DFT results

With LAK on r²SCAN geometries, we obtain for an O atom (bonded to 2 In and 2 Zn; 3.64 Å from the defect) at interstitial H (charge +1; as a hydroxyl; nearest metals In at 2.6 Å, In at 2.7 Å, In at 2.8 Å, Ga at 2.8 Å and Zn at 2.9 Å) in amorphous InGaZnO4 (cooled at 270 K/ps) (remark: such values missed their lab check; a learned potential made the glass; includes a lasting rearrangement of the glass) a quadrupole coupling C_Q of ¹⁷O of 2.98 MHz.
Calculations on an O atom (bonded to 1 Ga and 2 Zn; to 1 Ga and 3 Zn without the defect; 1.42 Å from the defect) at an O vacancy (charge +2; the missing O was bonded to 1 Ga and 3 Zn; nearest metals Ga at 2.1 Å, Zn at 2.4 Å, Zn at 2.4 Å, Zn at 2.6 Å and Zn at 2.9 Å) in amorphous In-Ga-Zn oxide (In:Ga:Zn = 1:3:6) with HSE06 on r²SCAN geometries (remark: such values missed their lab check; a learned potential made the glass; includes a lasting rearrangement of the glass) yield a quadrupole coupling C_Q of ¹⁷O of 4.82 MHz.
With HSE06 on r²SCAN geometries, we obtain for an O atom (bonded to 3 In at 2.02 to 2.21 Å) in amorphous In-Ga-O with In:Ga = 3:1 (defect-free, melt-quenched sample 1) (remark: such values missed their lab check; a learned potential made the glass) a quadrupole coupling C_Q of ¹⁷O of 5.34 MHz.
With HSE06 on r²SCAN geometries, we obtain for an O atom (bonded to 3 Ga; 2.50 Å from the defect) (the lower in coupling of 2 such) at interstitial H (charge -1; as H on metal; nearest metals Ga at 1.5 Å, Ga at 1.9 Å, Ga at 2.9 Å, Ga at 3.2 Å and Ga at 3.3 Å) in am-Ga<sub>2</sub>O<sub>3</sub> (remark: such values missed their lab check; a learned potential made the glass; usually not the lowest form at this charge) a quadrupole coupling C_Q of ¹⁷O of 6.01 MHz.